| formula | symmetry | method | result |
|---|---|---|---|
| CrTiV2O10 | P-4m2 | r2SCAN+rVV10 | oxygen 2p occupation number per atom 4.7; occupied O 2p band centre relative to the VBM -2.59 eV |
| Ca-Au-In compound Ca3Au3In | Pnma, No. 62 | DFT (r2SCAN) | gold 5d occupation number per atom 9.8; Au 5d-band center vs. EF (occupied states) -4.80 eV; indium 5s occupation number per atom 1.6; In 5s-band center vs. EF (occupied states) -5.55 eV; indium 5p occupation number per atom 3.0; In 5p-band center vs. EF (occupied states) -2.21 eV |
| Mn3GeO4 | Pmn2_1, No. 31 | r2SCAN+U | manganese 3d occupation number per atom 5.2; occupied Mn 3d band centre relative to the VBM -3.03 eV; germanium 4s occupation number per atom 1.5; occupied Ge 4s band centre relative to the VBM -5.48 eV; germanium 4p occupation number per atom 1.4; occupied Ge 4p band centre relative to the VBM -4.06 eV |
| smirnite (Bi2O2(TeO3)) | - | r2SCAN+rVV10 | bismuth 6s occupation number per atom 1.8; occupied Bi 6s band centre relative to the VBM -7.88 eV; bismuth 6p occupation number per atom 1.3; occupied Bi 6p band centre relative to the VBM -3.55 eV; tellurium 5s occupation number per atom 1.3; occupied Te 5s band centre relative to the VBM -8.47 eV |
| yttrium copper germanide YCuGe | P6_3/mmc, No. 194 | DFT (r2SCAN) | yttrium 4d occupation number per atom 2.0; Y 4d-band center vs. EF (occupied states) -2.81 eV; copper 3d occupation number per atom 9.7; Cu 3d-band center vs. EF (occupied states) -3.57 eV; germanium 4s occupation number per atom 1.4; Ge 4s-band center vs. EF (occupied states) -9.11 eV |
| lanthanum manganese zinc germanide La2MnZn3Ge4 | P-4m2, No. 115 | DFT (r2SCAN) | lanthanum 5d occupation number per atom 2.3; La 5d-band center vs. EF (occupied states) -3.22 eV; lanthanum 4f occupation number per atom 0.2; La 4f-band center vs. EF (occupied states) -1.96 eV; manganese 3d occupation number per atom 5.6; Mn 3d-band center vs. EF (occupied states) -3.38 eV |
| Ca-Y-Al compound CaY2Al | P4/mmm, No. 123 | DFT (r2SCAN) | yttrium 4d occupation number per atom 2.1; Y 4d-band center vs. EF (occupied states) -1.28 eV; aluminum 3p occupation number per atom 2.3; Al 3p-band center vs. EF (occupied states) -1.95 eV |
| strontium tin oxide Sr2Sn3O8 | P6_3mc, No. 186 | DFT (r2SCAN) | tin 5s occupation number per atom 0.7; occupied Sn 5s band centre relative to the VBM -5.92 eV; tin 5p occupation number per atom 0.9; occupied Sn 5p band centre relative to the VBM -3.31 eV; oxygen 2p occupation number per atom 5.1; occupied O 2p band centre relative to the VBM -1.82 eV |
| lanthanum antimonide La5Sb3 | P6_3/mcm, No. 193 | r2SCAN+rVV10 | antimony 5p occupation number per atom 3.6; Sb 5p-band center vs. EF (occupied states) -2.58 eV |
| BaIr2Zn2 | I4/mmm | DFT (r2SCAN) | barium 5p occupation number per atom 6.0; Ba 5p-band center vs. EF (occupied states) -12.72 eV; iridium 5d occupation number per atom 8.4; Ir 5d-band center vs. EF (occupied states) -2.21 eV; zinc 3d occupation number per atom 10; Zn 3d-band center vs. EF (occupied states) -6.86 eV |
| Ni-Pt compound Ni2Pt | C2/m, No. 12 | DFT (r2SCAN) | nickel 3d occupation number per atom 8.8; Ni 3d-band center vs. EF (occupied states) -2.19 eV; platinum 5d occupation number per atom 9.0; Pt 5d-band center vs. EF (occupied states) -3.94 eV |
| tantalum gallium carbide Ta3Ga2C | P4_132, No. 213 | DFT (r2SCAN) | carbon 2p occupation number per atom 3.3; C 2p-band center vs. EF (occupied states) -4.67 eV |
| Sc-Rh-Ir-Ga compound Sc2RhIrGa4 | Amm2, No. 38 | DFT (r2SCAN) | gallium 4s occupation number per atom 1.1; Ga 4s-band center vs. EF (occupied states) -6.98 eV; gallium 4p occupation number per atom 2.3; Ga 4p-band center vs. EF (occupied states) -3.33 eV |
| C24H32N4O6 | P-1, No. 2 | r2SCAN+rVV10 | carbon 2p occupation number per atom 2.8; occupied C 2p band centre relative to the VBM -4.60 eV; hydrogen 1s occupation number per atom 0.7; occupied H 1s band centre relative to the VBM -5.02 eV; oxygen 2p occupation number per atom 4.7; occupied O 2p band centre relative to the VBM -3.01 eV |
| gallium sulfide GaS | C2/m, No. 12 | r2SCAN+rVV10 | gallium 4s occupation number per atom 1.0; occupied Ga 4s band centre relative to the VBM -6.58 eV; gallium 4p occupation number per atom 1.8; sulfur 3p occupation number per atom 4.5; occupied S 3p band centre relative to the VBM -3.18 eV |
| iron germanide Fe7Ge | I4/mmm, No. 139 | DFT (r2SCAN) | iron 3d occupation number per atom 6.8; Fe 3d-band center vs. EF (occupied states) -2.64 eV; germanium 4s occupation number per atom 1.5; Ge 4s-band center vs. EF (occupied states) -9.88 eV; germanium 4p occupation number per atom 3.3; Ge 4p-band center vs. EF (occupied states) -4.65 eV |
| gallium vanadium molybdenum oxide Ga2VMoO6 | C2/c, No. 15 | r2SCAN+U | molybdenum 4d occupation number per atom 4.0; occupied Mo 4d band centre relative to the VBM -2.61 eV; oxygen 2p occupation number per atom 5.0; occupied O 2p band centre relative to the VBM -3.99 eV |
| Ba2MgMo4(P2O7)4 | P1, No. 1 | r2SCAN+U | barium 5p occupation number per atom 6.0; occupied Ba 5p band centre relative to the VBM -12.84 eV; molybdenum 4d occupation number per atom 4.2; occupied Mo 4d band centre relative to the VBM -2.69 eV; phosphorus 3p occupation number per atom 1.0; occupied P 3p band centre relative to the VBM -7.26 eV |
| Ba-Pt-Ga compound Ba3Pt3Ga | C2/m, No. 12 | DFT (r2SCAN) | barium 5p occupation number per atom 6.0; Ba 5p-band center vs. EF (occupied states) -13.84 eV; platinum 5d occupation number per atom 9.3; Pt 5d-band center vs. EF (occupied states) -2.79 eV; gallium 4s occupation number per atom 1.5; Ga 4s-band center vs. EF (occupied states) -6.46 eV |
| Sm5Si3C | P6_3/mcm, No. 193 | DFT (r2SCAN) | samarium 5d occupation number per atom 2.0; silicon 3p occupation number per atom 3.1; Si 3p-band center vs. EF (occupied states) -1.49 eV; carbon 2p occupation number per atom 3.2; C 2p-band center vs. EF (occupied states) -1.46 eV |
| V6SiC4 | Cmcm | DFT (r2SCAN) | vanadium 3d occupation number per atom 3.9; V 3d-band center vs. EF (occupied states) -3.12 eV; silicon 3p occupation number per atom 3.0; Si 3p-band center vs. EF (occupied states) -3.95 eV; carbon 2p occupation number per atom 3.3; C 2p-band center vs. EF (occupied states) -4.65 eV |
| NaNpPo2 | R-3m, No. 166 | r2SCAN+rVV10 | neptunium 6d occupation number per atom 1.9; occupied Np 6d band centre relative to the VBM -3.33 eV; neptunium 5f occupation number per atom 4.2; occupied Np 5f band centre relative to the VBM -1.39 eV; polonium 6p occupation number per atom 4.6; occupied Po 6p band centre relative to the VBM -2.63 eV |
| Na2Lu(CO3)2F | C2/c, No. 15 | DFT (r2SCAN) | oxygen 2p occupation number per atom 4.8; occupied O 2p band centre relative to the VBM -3.04 eV; fluorine 2p occupation number per atom 5.6; occupied F 2p band centre relative to the VBM -3.75 eV |
| C6H6BrClKNO3S | P2_1/c, No. 14 | r2SCAN+rVV10 | bromine 4p occupation number per atom 4.9; occupied Br 4p band centre relative to the VBM -2.22 eV; chlorine 3p occupation number per atom 5.1; occupied Cl 3p band centre relative to the VBM -3.22 eV |